ordered In$_{0.5}$Ga$_{0.5}$Se$_{0.25}$Te$_{0.75}$ in Fmm2, -2.25% biaxial strain in the (001) plane
functional: PET-OMAD-S+D3(BJ) (machine-learned potential)
strain energy E$_{s}$: 7.466 meV/atom
average in-plane stress (tensile positive): -2.144 GPa

ordered Hf$_{0.5}$Zr$_{0.5}$O$_{2}$ in P-4m2, +3.6% biaxial strain in the (001) plane
functional: MACE-MPA-0+D3(BJ) (machine-learned potential)
strain energy E$_{s}$: 48.50 meV/atom
average in-plane stress (tensile positive): 18.13 GPa

AgAl in P-6m2, +2% biaxial strain in the (0001) plane, other dimensions held
functional: SevenNet-0 (machine-learned potential)
strain energy E$_{s}$: 7.149 meV/atom
average in-plane stress (tensile positive): 3.206 GPa

BiSb$_{3}$Se$_{3}$Te$_{3}$ in R3m, +1.6% uniaxial strain along [100]
functional: PET-MAD-S 1.6+D3(BJ) (machine-learned potential)
strain energy E$_{s}$: 1.158 meV/atom
uniaxial stress σ (positive in tension): 0.752 GPa

LaNiSi in I4$_{1}$md, -4.5% biaxial strain in the (001) plane, other dimensions held
functional: PET-OMat-S (machine-learned potential)
strain energy E$_{s}$: 53.84 meV/atom
average in-plane stress (tensile positive): -10.23 GPa

ordered W$_{0.375}$Mo$_{0.625}$N in Cm, +1.5% uniaxial strain along [001], other dimensions held
functional: PBE
remark: doubtful
strain energy E$_{s}$: 4.600 meV/atom

ordered In$_{0.375}$Ga$_{0.625}$Te$_{0.125}$Se$_{0.875}$ in Cm, +2.4% biaxial strain in the (100) plane, other dimensions held
functional: MACE-MPA-0+D3(BJ) (machine-learned potential)
strain energy E$_{s}$: 9.420 meV/atom
average in-plane stress (tensile positive): 2.164 GPa

Ni$_{2}$Al$_{5}$ in I4/mmm, +2.4% uniaxial strain along [110], other dimensions held
functional: EAM (force field)
strain energy E$_{s}$: 4.515 meV/atom
uniaxial stress σ (positive in tension): 4.356 GPa